Computed values

Task: estimate the r2SCAN+rVV10 result for orthorhombic AgBiSCl2 [Cmcm, orthorhombic].
Answer: density 5.89 g/cm³, energy above competing phases -25 meV/atom and cohesive energy 3.09 eV/atom

Task: estimate the r2SCAN result for triclinic PSOF7 [P1, triclinic].
Answer: density 2.19 g/cm³, energy above competing phases 17 meV/atom and cohesive energy 3.84 eV/atom

Q: What does r2SCAN+U give for rhombohedral NiCo2ReO6 (nickel cobalt rhenium oxide) [R3, rhombohedral]?
A: The density is 7.30 g/cm³ and the states at Fermi level is 0.376 per eV per atom.

Q: What does r2SCAN give for PrMg3Zn4 [P4/mmm]?
A: The density is 5.04 g/cm³ and the states at Fermi level is 0.371 per eV per atom.

Task: estimate the r2SCAN+U result for CoCrO(PO4) [P4122].
Answer: density 4.24 g/cm³ and energy above competing phases 19 meV/atom

Q: What does r2SCAN+D4 give for P3O4F5 [Cm]?
A: The density is 2.20 g/cm³ and the energy above competing phases is 43 meV/atom.

Task: estimate the r2SCAN result for orthorhombic ReF4 (rhenium fluoride) [Cmce, orthorhombic].
Answer: density 6.71 g/cm³ and cohesive energy 4.36 eV/atom
Measurements on ReF4 (tetragonal) find a density of 7.49 g/cm³ (298 K).

Task: estimate the r2SCAN result for TaNbN [P31m].
Answer: density 11.91 g/cm³, energy above competing phases -4 meV/atom, cohesive energy 7.44 eV/atom and states at Fermi level 0.34 per eV per atom